Relaxed structures from a DFT study of SiF2I adsorbed on Si-terminated HfSi(210) (axes b < c < a)

They can include metastable forms and reference structures, such as a clean host or a free molecule. Learned potentials proposed many of the starting structures, and made any amorphous part.

A slab (F2Hf24ISi25), relaxed in rev-vdW-DF2 with the first 20 atoms held:
52
Lattice="11.48 0 0 -4.7718 9.3161 0 0 0 22.5" pbc="T T F"
Si 0.788 1.233 6
Si 4.815 4.577 6
Si -1.598 5.891 6
Si 2.429 9.235 6
Hf 9.566 1.217 6.156
Hf 3.223 2.393 6.156
Hf 7.18 5.875 6.156
Hf 0.837 7.051 6.156
Hf 6.514 2.595 6.669
Hf 0.172 3.771 6.669
Hf 4.129 7.253 6.669
Hf -2.214 8.428 6.669
Si 4.923 0.411 6.825
Si 8.95 3.754 6.825
Si 2.537 5.069 6.825
Si 6.564 8.412 6.825
Si 2.329 3.303 8.543
Si 7.395 4.618 8.543
Si -0.057 7.961 8.543
Si 5.009 9.276 8.543
Hf 4.693 4.609 8.742
Hf 0.736 1.115 8.776
Hf -1.637 5.765 8.753
Hf 2.3 9.267 8.752
Hf 4.027 1.353 9.229
Hf 1.646 5.998 9.233
Hf 6.792 7.147 9.22
Hf 9.189 2.486 9.254
Si 6.459 2.519 9.352
Si 0.08 3.771 9.401
Si 4.067 7.179 9.35
Si -2.305 8.436 9.387
Hf 2.263 3.32 11.186
Hf 7.378 4.516 11.176
Si -2.559 6.723 11.213
Hf -0.131 7.989 11.202
Hf 5.011 9.174 11.186
Si 4.967 3.314 11.33
Si -0.134 2.075 11.381
Si 2.596 7.972 11.354
Hf 6.751 1.233 11.625
Hf 4.372 5.885 11.609
Hf 1.605 0.067 11.786
Hf -0.808 4.78 11.795
Si 4.021 1.22 12.033
Si 1.678 5.822 12.006
Si 6.661 7.149 12.009
Si 9.047 2.523 12.068
Si -0.568 7.333 13.71
F -1.116 5.677 13.879
I -2.795 8.624 14.674
F 0.299 7.37 15.071

A slab (F2Hf24ISi25), relaxed in rev-vdW-DF2 with the first 20 atoms held:
52
Lattice="11.48 0 0 -4.7718 9.3161 0 0 0 22.5" pbc="T T F"
Si 0.788 1.233 6
Si 4.815 4.577 6
Si -1.598 5.891 6
Si 2.429 9.235 6
Hf 9.566 1.217 6.156
Hf 3.223 2.393 6.156
Hf 7.18 5.875 6.156
Hf 0.837 7.051 6.156
Hf 6.514 2.595 6.669
Hf 0.172 3.771 6.669
Hf 4.129 7.253 6.669
Hf -2.214 8.428 6.669
Si 4.923 0.411 6.825
Si 8.95 3.754 6.825
Si 2.537 5.069 6.825
Si 6.564 8.412 6.825
Si 2.329 3.303 8.543
Si 7.395 4.618 8.543
Si -0.057 7.961 8.543
Si 5.009 9.276 8.543
Hf 0.751 1.11 8.747
Hf 4.686 4.609 8.749
Hf 2.305 9.269 8.744
Hf -1.652 5.772 8.771
Hf 4.031 1.339 9.236
Hf 9.177 2.489 9.224
Hf 1.641 6.009 9.228
Si 6.451 2.522 9.35
Hf 6.804 7.141 9.251
Si 4.072 7.178 9.349
Si 0.076 3.778 9.384
Si -2.304 8.429 9.406
Si -0.173 2.05 11.207
Hf 2.239 3.341 11.211
Hf 7.396 4.509 11.184
Hf -0.121 7.987 11.189
Hf 4.997 9.166 11.179
Si 2.587 7.99 11.33
Si 4.969 3.313 11.352
Si -2.51 6.722 11.375
Hf 6.742 1.233 11.614
Hf 4.369 5.894 11.621
Hf 1.572 0.106 11.798
Hf -0.767 4.704 11.785
Si 4.034 1.183 12.028
Si 9.045 2.49 12.022
Si 1.634 5.905 12.009
Si 6.669 7.154 12.053
Si 1.447 3.337 13.72
F -0.156 4.004 13.899
I 0.904 0.802 14.618
F 2.045 3.922 15.101

A slab (F2Hf24ISi25), relaxed in rev-vdW-DF2 with the first 20 atoms held:
52
Lattice="11.48 0 0 -4.7718 9.3161 0 0 0 22.5" pbc="T T F"
Si 0.788 1.233 6
Si 4.815 4.577 6
Si -1.598 5.891 6
Si 2.429 9.235 6
Hf 9.566 1.217 6.156
Hf 3.223 2.393 6.156
Hf 7.18 5.875 6.156
Hf 0.837 7.051 6.156
Hf 6.514 2.595 6.669
Hf 0.172 3.771 6.669
Hf 4.129 7.253 6.669
Hf -2.214 8.428 6.669
Si 4.923 0.411 6.825
Si 8.95 3.754 6.825
Si 2.537 5.069 6.825
Si 6.564 8.412 6.825
Si 2.329 3.303 8.543
Si 7.395 4.618 8.543
Si -0.057 7.961 8.543
Si 5.009 9.276 8.543
Hf 0.745 1.112 8.756
Hf 4.689 4.608 8.757
Hf -1.645 5.767 8.76
Hf 2.303 9.273 8.755
Hf 4.034 1.341 9.241
Hf 9.188 2.471 9.187
Hf 1.639 6.001 9.248
Hf 6.801 7.147 9.246
Si -2.304 8.424 9.348
Si 6.458 2.519 9.405
Si 0.075 3.779 9.392
Si 4.07 7.18 9.357
Hf 2.254 3.352 11.186
Hf 7.379 4.543 11.206
Hf -0.137 8.013 11.188
Hf 5.01 9.185 11.168
Si -0.113 2.085 11.336
Si 4.952 3.325 11.344
Si -2.525 6.757 11.308
Si 2.571 7.992 11.352
Hf 1.598 0.091 11.629
Hf 4.367 5.907 11.637
Hf 6.74 1.247 11.795
Hf -0.821 4.74 11.79
Si 9.088 2.462 11.87
Si 6.666 7.232 12.041
Si 3.974 1.219 12.063
Si 1.611 5.867 12.07
Si 8.073 4.507 13.737
F -1.668 4.628 13.951
I 7.095 1.994 14.684
F 7.726 5.294 15.102

A slab (F2Hf24ISi25), relaxed in rev-vdW-DF2 with the first 20 atoms held:
52
Lattice="11.48 0 0 -4.7718 9.3161 0 0 0 22.5" pbc="T T F"
Si 0.788 1.233 6
Si 4.815 4.577 6
Si -1.598 5.891 6
Si 2.429 9.235 6
Hf 9.566 1.217 6.156
Hf 3.223 2.393 6.156
Hf 7.18 5.875 6.156
Hf 0.837 7.051 6.156
Hf 6.514 2.595 6.669
Hf 0.172 3.771 6.669
Hf 4.129 7.253 6.669
Hf -2.214 8.428 6.669
Si 4.923 0.411 6.825
Si 8.95 3.754 6.825
Si 2.537 5.069 6.825
Si 6.564 8.412 6.825
Si 2.329 3.303 8.543
Si 7.395 4.618 8.543
Si -0.057 7.961 8.543
Si 5.009 9.276 8.543
Hf 2.297 9.275 8.743
Hf 0.739 1.112 8.762
Hf 4.689 4.615 8.751
Hf -1.648 5.77 8.764
Hf 4.029 1.35 9.211
Hf 1.647 6.001 9.225
Hf 9.176 2.482 9.254
Hf 6.792 7.146 9.253
Si 6.46 2.52 9.405
Si 0.075 3.765 9.352
Si 4.067 7.188 9.355
Si -2.309 8.425 9.363
Hf 2.248 3.341 11.167
Hf 7.38 4.538 11.193
Hf -0.163 7.998 11.226
Hf 4.999 9.19 11.192
Si -0.145 2.084 11.347
Si 4.964 3.336 11.341
Si 2.569 7.975 11.307
Si -2.541 6.732 11.356
Hf -0.784 4.753 11.637
Hf 4.359 5.906 11.626
Hf 1.589 0.093 11.657
Hf 6.74 1.23 11.806
Si 3.953 1.257 11.962
Si 1.639 5.843 12.016
Si 9.059 2.558 12.061
Si 6.661 7.195 12.071
Si -0.214 8.19 13.891
I 6.506 0.742 14.668
F -1.493 8.843 14.668
F 0.225 7.061 14.968
